r²SCAN+rVV10 with HSE06 band edges run on I4mm BaSrTi2O6(100) [perovskite (110)] on R3c BiAlO3(11-20) (remark: this method missed its lab check) finished: CBM of BaSrTi₂O₆ relative to BiAlO₃ = -0.37 eV